| Crystal | Case | Functional | Remark | Result |
|---|---|---|---|---|
| chlorinated α-Al2O3(0001), with 5.1 terminal Cl and 5.1 bridging OH per nm² | Hf atom (in C9H24HfN3; bonded to 3 N, and to 2 Cl and O of the surface) of the adsorbed product of the step O-H* + Hf(NEtMe)4 → O-Hf(NEtMe)3* + HNEtMe, coverage 0.73 per nm² | r2SCAN+rVV10 | the product may have lower forms | shortest bond length Hf-N 1.99 Å; longest bond length Hf-N 2.33 Å; bond length Hf-Cl (to the surface) 2.48 Å; bond length Hf-O (to the surface) 2.55 Å; height above the adsorbate-free surface's top heavy atom 0.0 Å |
| adsorbate-free Cu (111) facet | Hf atom (bonded to 4 N, and to Cu of the surface) of intact adsorbed Hf(NEtMe)4, areal coverage of 0.67 per square nanometer | r2SCAN+rVV10 | - | shortest bond length Hf-N 2.04 Å; longest bond length Hf-N 2.14 Å; bond length Hf-Cu (to the surface) 3.07 Å; height above the adsorbate-free surface's top heavy atom 2.9 Å |